* HZO [Pc], point defect Nᵢ, net spin 0 μB at charge +3 and 1 μB at charge +2, in a metastable form at charge +2: HISS (remark: one vibration describes it poorly; such values missed their lab check) Huang–Rhys factor in charge state +3, starting from the geometry of charge state +2 36, energy of the effective phonon mode at charge +3, 1D configuration coordinate for the +3/+2 transition 61 meV, Huang–Rhys factor in charge state +2, starting from the geometry of charge state +3 97, energy of the effective phonon mode at charge +2, 1D configuration coordinate for the +3/+2 transition 40 meV
* hydroxylated rutile SnO2(110), with 4.7 terminal OH and 4.7 bridging OH per nm², reaction O-InEt2* + H2O → O-InEt(OH)* + C2H6 (co-reactant's ligand exchange; following O-H* + InEt3 → O-InEt2* + C2H6; the grafted In is bonded to one O and one OH of the surface), 1.29 nm² cell: transition-state theory on HSE06-D3(BJ)//r2SCAN+rVV10 (remark: r2SCAN+rVV10 missed its lab check on barriers; a higher saddle may lie on the way; sensitive to the slab's thickness) log10 of the number of barrier crossings per second per free site from the gas at 1 Torr, 100 °C -1.4, log10 of the number of barrier crossings per second per free site from the gas at 1 Torr, 200 °C -0.7, log10 of the number of barrier crossings per second per free site from the gas at 1 Torr, 300 °C -0.2, log10 of the number of barrier crossings per second per free site from the gas at 1 Torr, 400 °C 0.2, lg(k/s⁻¹), adsorbed state → TS, at 100 °C 0.3, lg(k/s⁻¹), adsorbed state → TS, at 200 °C 3.0
* alpha-aluminum oxide [R3̄c], Ca_Al-Zr_Al complex, charge +2, spin 1, about C1 symmetry, nucleus: Ca with 6 O at 2.06 to 2.37 Å, part of the defect, 4.08 Å from the atom with the most spin: r2SCAN on HSE06 geometries ⁴³Ca quadrupolar coupling constant CQ 4.48 MHz, net spin within the atom's Voronoi cell 0.030 electrons
* tetragonal zirconium orthosilicate [I4₁/amd], N_O-N_O complex, charge +1, spin 1/2, about C1 symmetry, nucleus: N with 1 N at 1.36 Å, 1 Si at 1.77 Å and 2 Zr at 2.25 to 2.43 Å, part of the defect, 1.36 Å from the atom with the most spin: HSE06 (remark: a lower, rearranged state exists) principal component of A(¹⁴N) with the smallest absolute value 0.16 MHz, intermediate-magnitude principal value of the ¹⁴N hyperfine tensor -0.47 MHz, A(¹⁴N) principal value (largest in magnitude) 38.4 MHz, core-polarization correction to the ¹⁴N Fermi-contact hyperfine coupling -11.9 MHz
* bare Ru(0001) surface, band of the rock of CH2 bonded to C and Zn (one mode per cell) at the reacting site after the step ZnEt2 → ZnEt* + Et*, 1.0 nm² cell: rev-vdW-DF2 (remark: such values missed their lab check in r2SCAN+rVV10; the product may have lower forms) harm. freq. 596 cm-1
* H interstitial near the interfaces of a Hf₀.₅Zr₀.₅O₂/SiO₂/Si(001) gate stack, 0.6 Å into the amorphous SiO2 from interface 2, the first interface of SiO2 with Hf0.5Zr0.5O2, bonded to 1 O at charge +1, bonded to 1 Hf at charge -1: HSE06 (remark: one site in one model; its depth differs with its charge) spin-only total magnetic moment of the supercell, charge state -1 0.00 Bohr magnetons, closest-neighbor bond length of the H atom, to Hf, charge state -1 1.820 Å, IAO charge of the H atom, charge state -1 -0.28 e
* rock salt GaN with Zn on 4.17% of the cation sites and Sn on 4.17% of the cation sites, stress-free, one quasi-random Ga44Zn2Sn2N48 cell: r2SCAN+rVV10 effective CN of Ga 6.0, average length of bonds to Ga 2.109 Å, effective CN of Sn 6.0, average length of bonds to Sn 2.150 Å, effective CN of Zn 6.0, average length of bonds to Zn 2.196 Å
* intermediate in the aqueous oxidation of the Si-H bond of SiH(OH)2-H by HO2⁻, 3 further explicit waters, etchant at 1 mol/L, multistep oxidation; at this point: adduct: ωB97M-V/SMD//B3LYP-D4 Si–H(leaving group) Wiberg bond index 0.82, IAO-derived charge of the silicon center 1.36 e, IAO charge on the leaving H -0.27 e
* reaction AlH(EtCp)* → AlH* + (EtCp)* on Al-terminated NiAl(100): RPBE//rev-vdW-DF2 (remark: this method puts whole depositions too far uphill; an adsorbate's ring lies on the surface, and has nearly left its metal) energy change of the surface reaction, each species adsorbed on its own -1.11 eV
* adsorbate-free Ge(100) with buckled Ge-Ge dimers in a p(2×2) arrangement, surface Ge atom (bonded to 3 Ge, and to O of the adsorbate; 0.6 Å below the adsorbate-free surface's top heavy atom) beside intact adsorbed SiMe3(OMe), coverage 0.78 per nm²: r2SCAN ΔSCF on r2SCAN+rVV10 geometries (remark: its lab check passed, but had no case like this; a 3p hole stands in for the 3d one) EB(Ge 3d5/2) (adsorbate-free surface E_vac = 0, calibrated to one experimental line) 34.33 eV, Ge 3d5/2 CLS relative to the substrate component 0.53 eV, Ge 3d5/2 core-level shift excluding final-state screening, relative to the same line of the substrate 0.41 eV, ΔBE_final(Ge 3d5/2) vs. substrate peak 0.12 eV
* pristine In₀.₅Ga₀.₅As (110) facet, surface In atom (bonded to 3 As, and to Cl of the adsorbate; 0.5 Å below the adsorbate-free surface's top heavy atom) beside intact adsorbed HfCl4, coverage 0.69 per nm²: PBEsol ΔSCF on r2SCAN+rVV10 geometries (remark: its lab check passed, but had no case like this; the alloy is an ordered stand-in) In 3d5/2 CLS relative to the substrate component 0.22 eV
* (101) surface of α-cristobalite SiO₂ with 4.9 Q³ silanols/nm², band of the rock of CH2 bonded to C and N (mixed with the rock of CH3 bonded to C; the 3rd highest in wavenumber of 3 such; 3 modes per cell) at the reacting site after the step O-H* + Hf(NEt2)4 → O-Hf(NEt2)3* + HNEt2, 1.6 nm² cell: r2SCAN+rVV10 (remark: such values missed their lab check in r2SCAN+rVV10; the product may have lower forms) harmonic band position averaged over modes with intensities as weights 781 cm-1, harmonic wavenumber after deuteration (H → D) 582 cm-1